Crystal & Case & Theory & Remark & Result \\
\hline
a-InGaO (In:Ga = 1:2) & Ga atom (bonded to 5 O; 3.61 Å from the defect) at an O vacancy (charge 0; the missing O was bonded to 2 In and 1 Ga; nearest metals In at 1.8 Å, Ga at 1.8 Å, In at 2.5 Å, Ga at 3.6 Å and Ga at 3.6 Å) & LAK on r2SCAN geometries & such values missed their lab check; a learned potential made the glass & quadrupole interaction constant C_Q of the ⁷¹Ga nucleus 6.3 MHz \\
amorphous In-Ga-Zn-O (In:Ga:Zn = 3:2:1) & Ga atom (bonded to 4 O; to 5 O without the defect; 3.43 Å from the defect) at interstitial H (charge -1; as a hydroxyl; nearest metals Ga at 2.4 Å, In at 2.8 Å, In at 3.0 Å, In at 3.2 Å and Ga at 3.2 Å) & r²SCAN & such values missed their lab check; a learned potential made the glass; it may ionize in a larger cell; metals trap two of the electrons, and in HSE06 such forms are almost never as stable as charge +1; includes a lasting rearrangement of the glass & quadrupole interaction constant C_Q of the ⁷¹Ga nucleus 19.1 MHz; asymmetry parameter η of the electric field gradient tensor 0.85 \\
amorphous In-Ga-Zn-O (In:Ga:Zn = 2:3:1) & Ga atom (bonded to 4 O at 1.81 to 1.95 Å), defect-free, melt-quenched sample 7 & HSE06 on r2SCAN geometries & such values missed their lab check; a learned potential made the glass & quadrupole interaction constant C_Q of the ⁷¹Ga nucleus -27.7 MHz \\
amorphous In-Ga-Zn oxide (In:Ga:Zn = 2:1:2) & Ga atom (bonded to 4 O and 1 H; to 4 O without the defect; 1.92 Å from the defect) at interstitial H (charge -1; as H on metal; nearest metals Ga at 1.6 Å, Ga at 1.9 Å, Zn at 3.1 Å, In at 3.1 Å and Ga at 3.4 Å) & HSE06 on r2SCAN geometries & such values missed their lab check; a learned potential made the glass; usually not the lowest form at this charge; includes a lasting rearrangement of the glass & quadrupole interaction constant C_Q of the ⁷¹Ga nucleus -22.0 MHz \\